DFT results

amorphous Ga0.9Ti0.1O1.13N0.28 on GaAs / r2SCAN with hybrid band edges (remark: a learned potential made the glass; this method failed its lab check) / electron barrier height: 0.167 eV / hole barrier height: 2.562 eV
P-6m2 MoP(10-10) on P42/mnm FeF2(001) / r2SCAN+rVV10 with HSE06 band edges (remark: this method failed a lab check: a barrier's change between two metals on one substrate) / n-type SBH: 2.12 eV / p-type SBH: 1.59 eV
Ru/CdZnTe2(110) stack / r2SCAN with HSE06 band edges (remark: this method failed a lab check: a barrier's change between two contacts on one III–V crystal; this method failed a lab check: a barrier's change between two nitrides or other such compounds on Si or Ge) / n-type SBH: 0.61 eV / p-type SBH: 0.87 eV
Pd2Si(10-10) on TcP3(100) / r2SCAN+rVV10 with HSE06 band edges (remark: this method failed a lab check: a barrier's change between two metals on one substrate) / n-type SBH: 0.37 eV / p-type SBH: 0.58 eV
R-3m Y2C(0001) on P-31m SrSb2O6(11-20) / r2SCAN+rVV10 with HSE06 band edges (remark: this method failed a lab check: a barrier's change between two metals on one substrate) / n-type SBH: 0.30 eV / p-type SBH: 4.55 eV
Pd3Sn(110) on CuBSe2(101) / r2SCAN+rVV10 with HSE06 band edges (remark: this method failed a lab check: a barrier's change between two metals on one substrate) / n-type SBH: 1.65 eV / p-type SBH: 0.69 eV
RuAl(100) on SrCO3(001) / r2SCAN+rVV10 with HSE06 band edges (remark: this method failed a lab check: a barrier's change between two metals on one substrate) / n-type SBH: 2.14 eV / p-type SBH: 4.27 eV
Fm-3m ZrC(100) on R3m GeTe(11-20) / r2SCAN+rVV10 with HSE06 band edges (remark: this method failed a lab check: a barrier's change between two metals on one substrate) / n-type SBH: 0.79 eV
YPt2/3C-SiC(110) stack / r2SCAN with HSE06 band edges (remark: this method failed its lab check) / n-type SBH: 0.78 eV / p-type SBH: 1.44 eV
a-Al0.9Sc0.1O1.5/Ge interface / r2SCAN with hybrid band edges (remark: a learned potential made the glass; this method failed its lab check) / electron barrier height: 2.637 eV / hole barrier height: 3.746 eV
Cu(110) on RbIO3(11-20) / r2SCAN+rVV10 with HSE06 band edges (remark: this method failed a lab check: a barrier's change between two metals on one substrate) / n-type SBH: 0.52 eV / p-type SBH: 3.07 eV
LaNi3/GaN(0001) stack / r2SCAN with HSE06 band edges (remark: this method failed its lab check) / n-type SBH: 0.64 eV / p-type SBH: 2.52 eV
amorphous BTbO3 on GaAs / r2SCAN with hybrid band edges (remark: a learned potential made the glass; this method failed its lab check; 4f levels left out) / electron barrier height: 2.703 eV / hole barrier height: 3.222 eV
Yb3Si5(10-11) on SrO2(001) / r2SCAN+rVV10 with HSE06 band edges (remark: this method failed a lab check: a barrier's change between two metals on one substrate) / n-type SBH: 1.83 eV / p-type SBH: 2.87 eV
Pm-3m BaNbO3(100) on Pm-3m Mg3NF3(100) / r2SCAN+rVV10 with HSE06 band edges (remark: this method failed a lab check: a barrier's change between two metals on one substrate) / n-type SBH: 1.34 eV / p-type SBH: 4.15 eV
ZrZn/3C-SiC(001) stack / r2SCAN with HSE06 band edges (remark: this method failed its lab check) / n-type SBH: 0.16 eV / p-type SBH: 2.06 eV
NbNi3 on 4H-SiC(0001) / r2SCAN with HSE06 band edges (remark: this method failed its lab check) / n-type SBH: 1.52 eV / p-type SBH: 1.62 eV
Sc5Si3/Si(111) stack, with Sr segregated at the interface / r2SCAN with HSE06 band edges (remark: this method failed its lab check) / n-type SBH: 0.16 eV / p-type SBH: 0.95 eV
V3Si on AlGaN2(000-1) / r2SCAN with HSE06 band edges (remark: this method failed its lab check) / n-type SBH: 1.68 eV / p-type SBH: 2.50 eV
Ni2Ge(100) on triclinic HfZrO4(001) [baddeleyite (001)] / r2SCAN+rVV10 with HSE06 band edges (remark: this method failed a lab check: a barrier's change between two metals on one substrate) / n-type SBH: 1.15 eV / p-type SBH: 4.22 eV
Ru2Si/AlN(000-1) stack / r2SCAN with HSE06 band edges (remark: this method failed its lab check) / n-type SBH: 2.46 eV / p-type SBH: 3.15 eV
PdGe/6H-SiC(000-1) stack / r2SCAN with HSE06 band edges (remark: this method failed its lab check) / n-type SBH: 1.26 eV / p-type SBH: 1.65 eV
GdB2 on Si(111) / r2SCAN with HSE06 band edges (remark: this method failed its lab check; 4f levels left out) / n-type SBH: 0.44 eV / p-type SBH: 0.68 eV
amorphous La1O0.91N0.39 on GaN / r2SCAN with hybrid band edges (remark: a learned potential made the glass; this method failed a lab check: barrier for electrons) / electron barrier height: 0.331 eV